Computed values

The recoil ejection of Ge from the surface of clean Si0.5Ge0.5(100) p(2x2) slab with tilted dimers (kick along the outward normal to the Ge atom, which has 2 Ge-Ge and 1 Ge-Si bonds to the surface and is outermost, 1.22 nm² cell at 0 K) was studied in r2SCAN molecular dynamics (remark: not checked against measurements; from the kinematics of one elastic head-on hit from behind, so not a sputtering threshold), where its He ion energy required to give the threshold recoil in a head-on elastic collision equals 37.0 eV, its Ne ion energy required to give the threshold recoil in a head-on elastic collision equals 10.8 eV, its Ar ion energy required to give the threshold recoil in a head-on elastic collision equals 8.00 eV, its Kr ion energy required to give the threshold recoil in a head-on elastic collision equals 7.36 eV, its Xe ion energy required to give the threshold recoil in a head-on elastic collision equals 7.98 eV and its electron beam energy at the knock-on threshold equals 202 keV. Within r2SCAN molecular dynamics, the recoil ejection of Al from the surface of adsorbate-free Al(111) (kick 50° from the outward normal at a random open azimuth to the Al atom, which has 9 Al-Al bonds to the surface and is outermost, 0.83 nm² cell at 0 K) (remark: this method missed its lab check on differences between elements' cohesive energies; it probably has to squeeze past another atom; from the kinematics of one elastic head-on hit from behind, so not a sputtering threshold) is found to have a He ion energy required to give the threshold recoil in a head-on elastic collision of 14.2 eV, a Ne ion energy required to give the threshold recoil in a head-on elastic collision of 6.52 eV, an Ar ion energy required to give the threshold recoil in a head-on elastic collision of 6.64 eV, a Kr ion energy required to give the threshold recoil in a head-on elastic collision of 8.67 eV, a Xe ion energy required to give the threshold recoil in a head-on elastic collision of 11.3 eV and an electron beam energy at the knock-on threshold of 73.3 keV. Within r2SCAN molecular dynamics, the recoil ejection of O from the surface of initially bare TiN(100), then modified (N replaced by 2 O: 5.6 per nm²) (kick along the outward normal to the O atom, which has 2 O-Ti bonds to the surface and lies 0.02 Å below the highest atom, 0.71 nm² cell at 0 K) (remark: not checked against measurements; from the kinematics of one elastic head-on hit from behind, so not a sputtering threshold) is found to have a He ion energy required to give the threshold recoil in a head-on elastic collision of 18.1 eV, a Ne ion energy required to give the threshold recoil in a head-on elastic collision of 11.8 eV, an Ar ion energy required to give the threshold recoil in a head-on elastic collision of 14.2 eV, a Kr ion energy required to give the threshold recoil in a head-on elastic collision of 21.6 eV, a Xe ion energy required to give the threshold recoil in a head-on elastic collision of 30.0 eV and an electron beam energy at the knock-on threshold of 78.7 keV. The recoil ejection of Se from the surface of monolayer of WSe2 (kick along the outward normal to the Se atom, which has 3 Se-W bonds to the surface and is outermost, 1.51 nm² cell at 0 K) was studied in r2SCAN molecular dynamics (remark: not checked against measurements; from the kinematics of one elastic head-on hit from behind, so not a sputtering threshold), where its He ion energy required to give the threshold recoil in a head-on elastic collision equals 33.1 eV, its Ne ion energy required to give the threshold recoil in a head-on elastic collision equals 9.37 eV, its Ar ion energy required to give the threshold recoil in a head-on elastic collision equals 6.81 eV, its Kr ion energy required to give the threshold recoil in a head-on elastic collision equals 6.08 eV, its Xe ion energy required to give the threshold recoil in a head-on elastic collision equals 6.47 eV and its electron beam energy at the knock-on threshold equals 185 keV. Within r2SCAN molecular dynamics, the recoil ejection of Cu from the surface of bare Cu(100) (kick along the outward normal to the Cu atom, which has 8 Cu-Cu bonds to the surface and is outermost, 1.01 nm² cell at 0 K) (remark: this method missed its lab check on differences between elements' cohesive energies; may be off, as the trajectory didn't conserve energy well; from the kinematics of one elastic head-on hit from behind, so not a sputtering threshold) is found to have a He ion energy required to give the threshold recoil in a head-on elastic collision of 22.6 eV, a Ne ion energy required to give the threshold recoil in a head-on elastic collision of 6.90 eV, an Ar ion energy required to give the threshold recoil in a head-on elastic collision of 5.32 eV, a Kr ion energy required to give the threshold recoil in a head-on elastic collision of 5.15 eV, a Xe ion energy required to give the threshold recoil in a head-on elastic collision of 5.74 eV and an electron beam energy at the knock-on threshold of 130 keV. The recoil ejection of H from the surface of Si(111) with an on-top H monolayer (one per top Si) plus an additional 2.6 HCl per nm² (kick along the outward normal to the H atom, which has 1 H-Si bond to the surface and lies 0.70 Å below the highest atom, 1.15 nm² cell at 0 K) was studied in r2SCAN molecular dynamics (remark: this method missed its lab check on differences between elements' cohesive energies; from the kinematics of one elastic head-on hit from behind, so not a sputtering threshold), where its He ion energy required to give the threshold recoil in a head-on elastic collision equals 5.72 eV, its Ne ion energy required to give the threshold recoil in a head-on elastic collision equals 20.3 eV, its Ar ion energy required to give the threshold recoil in a head-on elastic collision equals 38.3 eV, its Kr ion energy required to give the threshold recoil in a head-on elastic collision equals 78.3 eV, its Xe ion energy required to give the threshold recoil in a head-on elastic collision equals 122 eV and its electron beam energy at the knock-on threshold equals 1.69 keV. The recoil ejection of O from the surface of fluorinated monoclinic HfO2(001), with 7.6 bridging F per nm² (kick along the outward normal to the O atom, which has 3 O-Hf bonds to the surface and lies 1.71 Å below the highest atom, 1.06 nm² cell at 0 K) was studied in r2SCAN molecular dynamics (remark: not checked against measurements; from the kinematics of one elastic head-on hit from behind, so not a sputtering threshold), where its He ion energy required to give the threshold recoil in a head-on elastic collision equals 18.5 eV, its Ne ion energy required to give the threshold recoil in a head-on elastic collision equals 12.0 eV, its Ar ion energy required to give the threshold recoil in a head-on elastic collision equals 14.5 eV, its Kr ion energy required to give the threshold recoil in a head-on elastic collision equals 22.0 eV, its Xe ion energy required to give the threshold recoil in a head-on elastic collision equals 30.6 eV and its electron beam energy at the knock-on threshold equals 80.1 keV. The recoil ejection of O from the surface of bare α-Al2O3(0001) (kick along the outward normal to the O atom, which has 3 O-Al bonds to the surface and lies 0.14 Å below the highest atom, 1.37 nm² cell at 0 K) was studied in r2SCAN molecular dynamics (remark: not checked against measurements; from the kinematics of one elastic head-on hit from behind, so not a sputtering threshold), where its He ion energy required to give the threshold recoil in a head-on elastic collision equals 21.5 eV, its Ne ion energy required to give the threshold recoil in a head-on elastic collision equals 14.0 eV, its Ar ion energy required to give the threshold recoil in a head-on elastic collision equals 16.9 eV, its Kr ion energy required to give the threshold recoil in a head-on elastic collision equals 25.6 eV, its Xe ion energy required to give the threshold recoil in a head-on elastic collision equals 35.6 eV and its electron beam energy at the knock-on threshold equals 92.3 keV.